DFT results

Ba2Ni2Rh (space group R-3m) was studied in r2SCAN+rVV10, where its electrons per atom (filled shells, Ba 5p) equals 6.0, its band centre from the Fermi level (filled shells, Ba 5p) equals -14.13 eV, its electrons per atom (filled shells, Ni 3d) equals 8.9, its band centre from the Fermi level (filled shells, Ni 3d) equals -1.76 eV, its electrons per atom (filled shells, Rh 4d) equals 8.6 and its band centre from the Fermi level (filled shells, Rh 4d) equals -2.52 eV.
Within r2SCAN, orthorhombic NbNiAs2 (space group Pnma, orthorhombic) is found to have an electrons per atom (filled shells, Nb 4d) of 4.4, a band centre from the Fermi level (filled shells, Nb 4d) of -3.10 eV, an electrons per atom (filled shells, Ni 3d) of 8.8, a band centre from the Fermi level (filled shells, Ni 3d) of -2.42 eV, an electrons per atom (filled shells, As 4s) of 1.6 and a band centre from the Fermi level (filled shells, As 4s) of -12.01 eV.
monoclinic La3PtSn3 (space group C2/m, monoclinic) was studied in r2SCAN, where its electrons per atom (filled shells, La 5d) equals 2.1, its band centre from the Fermi level (filled shells, La 5d) equals -2.00 eV, its electrons per atom (filled shells, La 4f) equals 0.1, its band centre from the Fermi level (filled shells, La 4f) equals -1.60 eV, its electrons per atom (filled shells, Pt 5d) equals 9.0 and its band centre from the Fermi level (filled shells, Pt 5d) equals -3.30 eV.
orthorhombic ScPd8Bi2 (space group Immm, orthorhombic) was studied in r2SCAN, where its electrons per atom (filled shells, Bi 6p) equals 3.1 and its band centre from the Fermi level (filled shells, Bi 6p) equals -4.00 eV.
trigonal CsMnPuCl6 (space group P312, trigonal) was studied in r2SCAN+U, where its electrons per atom (filled shells, Cs 5p) equals 6.0, its band centre from the valence band top (filled shells, Cs 5p) equals -7.45 eV, its electrons per atom (filled shells, Mn 3d) equals 5.2, its band centre from the valence band top (filled shells, Mn 3d) equals -3.39 eV, its electrons per atom (filled shells, Pu 6d) equals 1.7 and its electrons per atom (filled shells, Pu 5f) equals 5.2.
monoclinic Mg7In5 (space group C2/m, monoclinic) was studied in r2SCAN, where its electrons per atom (filled shells, In 5s) equals 1.5, its band centre from the Fermi level (filled shells, In 5s) equals -5.28 eV, its electrons per atom (filled shells, In 5p) equals 2.8 and its band centre from the Fermi level (filled shells, In 5p) equals -2.93 eV.
Within r2SCAN+U, Cs2Ca2NpO6 (space group C2/m) is found to have an electrons per atom (filled shells, Cs 5p) of 5.9, a band centre from the valence band top (filled shells, Cs 5p) of -7.60 eV, an electrons per atom (filled shells, Np 6d) of 1.7, a band centre from the valence band top (filled shells, Np 6d) of -2.67 eV, an electrons per atom (filled shells, Np 5f) of 3.5 and a band centre from the valence band top (filled shells, Np 5f) of -1.06 eV.
Within r2SCAN, NaGdTiO4 (space group P4/nmm) is found to have an electrons per atom (filled shells, Gd 5d) of 1.2, a band centre from the valence band top (filled shells, Gd 5d) of -2.21 eV, an electrons per atom (filled shells, Gd 4f) of 7.1, a band centre from the valence band top (filled shells, Gd 4f) of -2.31 eV, an electrons per atom (filled shells, Ti 3d) of 2.0 and a band centre from the valence band top (filled shells, Ti 3d) of -3.19 eV.